First-principles data

Formula	Functional	Remark	Base-10 logarithm of the per-site forward rate constant in s⁻¹ at 200 °C and unit coverages	Base-10 logarithm of the per-site forward rate constant in s⁻¹ at 300 °C and unit coverages	Base-10 logarithm of the per-site forward rate constant in s⁻¹ at 400 °C and unit coverages	log₁₀(k_−1/s⁻¹), reverse step, per site with θ = 1 for each reacting adsorbate, T = 300 °C
reaction of adsorbed CH with adsorbed O to form adsorbed OH and adsorbed C on Mo(111)	harmonic transition-state theory on optB88-vdW//rev-vdW-DF2	the same calculation in rev-vdW-DF2 missed its lab check on barriers	4.3	5.8	6.9	11.3